Simulation summary

Crystal	Space group	Case	Theory	Remark	Result
Al(CH3)3 adsorbed on Al/Co-terminated CoAl(110)	-	-	detailed balance with unit sticking on optB88-vdW//rev-vdW-DF2	the same calculation in rev-vdW-DF2 missed its lab check on binding energies; some starts fell apart, so it may be short-lived	lg(k$_{des}$/s⁻¹) at T = 200 °C 6.4; lg(k$_{des}$/s⁻¹) at T = 300 °C 8.5; lg(k$_{des}$/s⁻¹) at T = 400 °C 9.9
aqueous cleavage of the Si-H bond of Si(SiH3)(NH2)(OH)-H (a cluster model of silicon with nitrogen) by HF	-	explicit solvation by 3 further H2O, 1 mol dm⁻³ etchant, associative mechanism as an alternative to the lowest route found	ωB97M-V/C-PCM//B3LYP-D4	this method missed its lab check	Gibbs free energy barrier at 25 °C (largest rise from the reactants or any preceding minimum) 106.7 kJ/mol
amorphous In-Ga-Zn oxide (In:Ga:Zn = 1:3:2)	-	Zn atom (neighbours O at 1.92, 1.95, 1.98 and 2.01 Å; nearest metal Ga at 3.01 Å; 3.26 Å from the defect) at an O vacancy (charge +2; the missing O was bonded to 1 In, 1 Ga and 1 Zn; nearest metals Zn at 2.4 Å, In at 2.5 Å, Ga at 2.8 Å, Zn at 3.1 Å and Zn at 3.3 Å)	DFT-r2SCAN	such values missed their lab check; a learned potential made the glass	C_Q (e²qQ/h) of ⁶⁷Zn 16.4 MHz; asymmetry parameter η of the electric field gradient tensor 0.85
wurtzite Al$_{0.67}$Sc$_{0.33}$N doped with 4.17% Lu on the cation sites	-	unstressed, disorder represented by a single Al$_{30}$Sc$_{16}$Lu$_2$N$_{48}$ quasirandom cell	DFT-PBEsol	the same calculation in r2SCAN+rVV10 missed its lab check	piezoelectric coupling coefficient k$_t$^2 26.8 %
W(110) (clean surface)	-	reaction [C5H7O2]* + Mo(MeCp)(CO)2(NO) → [C5H7O2]Mo(MeCp)(CO)(NO)* + CO (Mo(MeCp)(CO)2(NO) = dicarbonyl(methylcyclopentadienyl)(nitrosyl)molybdenum) at a full inhibitor layer of acetylacetone (enol) (bound by Hacac → C5H7O2* + ½ H2; 2.7 per nm²), cell footprint 1.48 nm²	rev-vdW-DF2//r2SCAN+rVV10	not checked against measurements; the separated products may be too high	reaction energy including product desorption, relative to the separated reactants 2.07 eV
Ta	Im$\bar{3}$m	N interstitial (N$_{i}$)	r2SCAN + defect scattering theory	-	dρ_0/dc (c → 0) 4.68 μΩ cm per at.%
gaseous SiHF2Cl	-	name: chlorodifluorosilane	B2GP-PLYP-D3(BJ)//ωB97X-D3(BJ)	the ion is at best metastable	EA_adiab -0.21 eV
adsorbate-free Au(111) surface	-	ordered monolayer of the phosphonic acid C18H39O3P (R-PO(OH)2 → RPO3H* + ½ H2, R = octadecyl), grafting density 3.92 molecules/nm², 2 per simulation cell	rev-vdW-DF2	this kind of calculation missed its lab check; without the herringbone reconstruction	film thickness from the topmost atom of the uncoated substrate to the topmost atom of the monolayer, ignoring hydrogen 18.9 Å
Al$_3$Zr	I4/mmm	randomly placed Zr vacancies, tetragonal D0_23, overall defect site fraction 5.8/100, or 23% on the zirconium sublattice	LDA on PBEsol geometries	-	N(E$_F$) 0.34 states/(eV atom)
an adlayer of CHC on Si-terminated HfSi(210) (axes b < c < a)	-	1.07 nm² cell	optB88-vdW//rev-vdW-DF2	not checked against measurements	ΔE$_f$ per adsorbate at 6.5 nm^-2 vs. CH$_4$(g) and H$_2$(g), mean 3.15 eV; ΔE$_f$ per adsorbate at 7.5 nm^-2 vs. CH$_4$(g) and H$_2$(g), mean 3.23 eV; ΔE$_f$ per adsorbate at 8.4 nm^-2 vs. CH$_4$(g) and H$_2$(g), mean 3.40 eV
elementary step SiFI* → SiI* + F* at the Ni/Si-terminated (111) surface of NiSi	-	-	RPBE//rev-vdW-DF2	the surface itself rearranges; an adsorbate has partly split	transition-state energy relative to the adsorbed reactant 0.76 eV
the CsCl-type RuAl(110) / about 10 Å of melt-quenched TaN / CsCl-type RuAl(110) junction	-	mean of 3 small samples, listed from the bottom up, close-packed rows parallel	r2SCAN + Landauer transport	this method missed its lab check on sharp joins of pure metals; a learned potential made the glass; it has moments that may be an artifact	RA product 6.12 fΩ m²
gaseous RuO2I⁺	-	triplet, cation of: iododioxoruthenium	r2SCAN-D4//ωB97X-D3(BJ)	the singlet is spin-contaminated, so the true gap is probably about twice this; a ground state's spin is unsure	singlet–triplet electronic energy gap (E$_S$ − E$_T$) 0.01 eV
gas-phase reaction NH3 + SiH(OSiH3)3 → H2 + Si(NH2)(OSiH3)3	-	second reactant: a molecular model of a hydride; surface modeled: silica	ωB97X-D3(BJ)	-	H-H distance (new bond in the first product) 0.76 Å; H-H Mayer bond order (new bond in the first product) 1.00; Si-N bond length in the second product (bond formed by the reaction) 1.70 Å; Mayer bond order (MBO) of the newly formed Si–N bond in the second product 1.31; Hirshfeld atomic charge of silicon at the reaction centre in the second product 0.58 e
clean C54-TiSi$_2$(001) surface	-	reaction Ru(tmm)(CO)3 → Ru(CO)3* + tmm* (Ru(tmm)(CO)3 = tricarbonyl(trimethylenemethane)ruthenium) at a full inhibitor layer of butanethiol (bound by BuSH → C4H9S* + H*; 5.1 per nm²), A = 1.57 nm², P = 10 Pa	transition-state theory on r2SCAN+rVV10	not checked against measurements; a surface atom is drawn up, over an unknown barrier; from a constrained structure, not a true saddle; its electronic state is in doubt; other bonds change too; the final products' energy is unknown; the slab has a lower form; with estimated vibrations	log10 of the site-normalized net reaction rate in s⁻¹ at 150 °C, with competing channels neglected -42.3; log10 of the site-normalized net reaction rate in s⁻¹ at 250 °C, with competing channels neglected -34.6; log10 of the site-normalized net reaction rate in s⁻¹ at 350 °C, with competing channels neglected -29.4
In-Zn-O in the amorphous phase (In:Zn at. ratio 1:1)	-	O atom (bonded to 2 In and 1 Zn; 3.18 Å from the defect) at interstitial H (charge -1; as H on metal; nearest metals In at 1.8 Å, Zn at 2.3 Å, Zn at 2.7 Å, Zn at 2.9 Å and Zn at 3.0 Å)	DFT-r2SCAN	not checked against measurements; a learned potential made the glass; usually not the lowest form at this charge; includes a lasting rearrangement of the glass; without the cell's charged background, about 0.2 eV higher per unit of positive charge; with the core hole its sign may differ	initial-state O 1s binding energy relative to the average for oxygen in the defect-free film -0.69 eV; initial-state oxygen 1s core-electron binding energy minus that of the same atom without the defect -0.10 eV
reaction Mo(Cp)* → Mo(cyclo[CCHCHCHCH])* + H* on Si-terminated hexagonal MoSi2(10-11)	-	-	r2SCAN+rVV10//rev-vdW-DF2	the same calculation in rev-vdW-DF2 missed its lab check	transition-state energy relative to the adsorbed reactant 1.62 eV
Mo(110)-(2×1)-O (θ = 1/2, 3-fold hollow sites)	-	N atom (bonded to 2 C and Zr, and to Mo of the surface) of intact adsorbed Zr(NMe2)4, θ = 0.89 nm⁻²	PBEsol ΔSCF on r2SCAN+rVV10 geometries	its lab check passed, but had no case like this; partly dissociated, with a bond stretched by over 18%	E$_B$(N 1s) (E$_F$ = 0, calibrated to one experimental line) 398.33 eV
SiO$_2$(101) (α-cristobalite, single SiOH: 4.9 nm⁻²)	-	surface O atom (bonded to H and Si, and to Hf of the adsorbate; level with the adsorbate-free surface's top heavy atom) beside the adsorbed product of the step O-Hf(NEtMe)3* → O-Hf(NEtMe)(NMeCHMe)* + HNEtMe (earlier: Hf(NEtMe)4 binds at O-H and loses NEtMe as HNEtMe), θ = 0.61 nm⁻²	r2SCAN ΔSCF on r2SCAN+rVV10 geometries	its lab check passed, but had no case like this; the product may have lower forms	BE(O 1s) relative to E$_{vac}$ of the surface prior to adsorption (single-line experimental calibration) 539.68 eV; O 1s core-level shift with respect to the substrate line 1.71 eV; initial-state contribution to the O 1s core-level shift relative to the substrate peak 1.59 eV; core-hole screening contribution to the O 1s BE shift relative to the substrate signal 0.12 eV
bare Rh(111) slab	-	O atom (bonded to 3 Rh of the surface) of the adsorbed product of the step OH* → O* + H* (earlier: OH is adsorbed alone), θ = 1.01 nm⁻²	r2SCAN on r2SCAN+rVV10 geometries	the product may have lower forms	Bader atomic charge q(O) in the electronic ground state -0.75 e; O Bader charge (core-hole state, incl. hole charge) -0.61 e; increase in the adsorbate's Bader electron population with the core hole (an overestimate of the charge transfer) 0.87
rs-AlN with 4.17 cation% Mg and 4.17 cation% Sn	-	unstressed, disorder represented by a single Al$_{44}$Mg$_2$Sn$_2$N$_{48}$ quasirandom cell	HSE06 on r2SCAN+rVV10 geometries	this method missed its lab check	computed VBM–CBM gap (counting any defect levels) 4.99 eV
low-density a-InGaZnO$_4$ (ρ = 5.53 g/cm³)	-	In atom (bonded to 5 O at 2.01 to 2.32 Å), melt-quench model no. 4, without defects	r2SCAN with semicore states	such values missed their lab check, which had only other elements; a learned potential made the glass; the sign means little, as η is near 1	indium-115 quadrupolar coupling C_Q 304 MHz
Pt	Fm$\bar{3}$m	slip by 1/2[1-10] on (111)	LDA on r2SCAN geometries	not checked against measurements	unstable stacking-fault energy, relaxed only along the normal 574 mJ/m²
WBr5 adsorbed on Si-terminated t-WSi2(112)	-	-	rev-vdW-DF2	this method missed its lab check	energy of adsorption (negative = exothermic) -3.42 eV; energy of formation from W(s), HBr(g) and H$_2$(g) -4.33 eV
a-In–Ga–Zn–O with cation ratio In:Ga:Zn = 3:1:2	-	Ga atom (bonded to 4 O at 1.82 to 1.88 Å) (the lower in coupling of 2 such), melt-quench model no. 2, without defects	DFT-r2SCAN	such values missed their lab check; a learned potential made the glass	⁷¹Ga quadrupole coupling constant (C_Q) 11.2 MHz; asymmetry parameter η of the electric field gradient tensor 0.41
HfO$_2$ with the monoclinic P21/c structure, Y acceptors on 6.25% of the cation sublattice, O-site vacancies (1.56%) providing charge compensation	-	polar-phase (111) in-plane lattice, ε$_∥$ = +2%, this phase in its lowest-energy epitaxial orientation, single quasirandom Hf$_{30}$Y$_2$O$_{63}$ supercell	r2SCAN+rVV10	not checked against measurements	⟨ε^S⟩, static relative permittivity 18.2; clamped out-of-plane static dielectric constant, long axis tilted ~55° and 2-fold axis ~55° from the film normal, the normal lying within the obtuse angle 18.8; direction-averaged optical permittivity 4.65; lowest principal static κ at fixed strain 15.6; middle principal static relative permittivity at fixed strain 18.9; largest principal static ε$_r$ at constant strain 20.1
N substituting for one Ir atom 4.6 Å beneath the stepped Ir(211) surface	-	off-site relaxation of N	BEEF-vdW on rescaled rev-vdW-DF2 geometries	the same calculation in rev-vdW-DF2 missed its lab check on pure metals	formation energy of substitutional N at the Ir site relative to NH$_3$(g) − 3/2 H$_2$(g) and Ir(s) 4.55 eV
wurtzite AlN doped with 4.17% Fe on the cation sites	-	unstressed, disorder represented by a single Al$_{46}$Fe$_2$N$_{48}$ quasirandom cell	r2SCAN+rVV10	-	average Born dynamical charge of Al transverse to the c axis 2.55 e; average Born effective charge of Al along the c axis 2.70 e; average Born dynamical charge of Fe transverse to the c axis 2.12 e; average Born effective charge of Fe along the c axis 2.36 e; average Born dynamical charge of N transverse to the c axis -2.53 e; average Born effective charge of N along the c axis -2.69 e
slab model of the orthorhombic Pca21 Hf$_{0.5}$Zr$_{0.5}$O$_2$ (001) surface (free-standing, 6 cation layers)	-	polar axis c, Hf and Zr in alternate planes, 1×2 cell, with 2 × (OH⁻ added on the positive face and H⁺ added on the negative face), doped with 1 Ti for Hf per 53 Å² cell, dopants in the outermost cation layer at the polarization's positive face	LDA on r2SCAN+rVV10 geometries	the same calculation in r2SCAN+rVV10 missed its lab check	Ti segregation energy relative to the film centre (negative if favourable) -0.949 eV per Ti
polar orthorhombic (Pca21) Hf0.5Zr0.5O2 with Sn on 12.5% of the cation sites	-	stress-free, one quasi-random Hf14Zr14Sn4O64 cell	DFT (LDA)	-	⟨ε^S⟩, static relative permittivity 22.5; static relative permittivity ε$_r$ along the long axis a at constant strain 19.4; b-axis static k value at fixed strain 24.2; ε$_c$ at fixed strain (static, polar axis) 23.9
Cu$_2$O(100) surface bearing 5.6 bridging OH groups per nm², representing the native oxide of copper	-	reaction C4H12NOSi* + H2O → C4H13NOSi + OH* at a full inhibitor layer of bis(dimethylamino)dimethylsilane (bound by SiMe2(NMe2)2 + H* → SiC4H12N* + C2H7N; 1.4 per nm²), cell footprint 1.43 nm²	HSE06-D3(BJ)//r2SCAN+rVV10	r2SCAN+rVV10 missed its lab check on layers' densities and losses; the saddle may be that of another motion	energy barrier with respect to the adsorbed state 1.88 eV; apparent barrier (transition state vs. separated reactants) 1.34 eV
aqueous conversion of [RuO(NH3)(H2O)4]²⁺ (octahedral, triplet) to [Ru(NH3)(OH)2(H2O)3]²⁺ (octahedral, singlet)	-	balanced with H2O(l)	PBE0-D3(BJ)/SMD//B3LYP-D4 with no outer waters	not checked against measurements	ΔG°(25 °C) 31.3 kJ/mol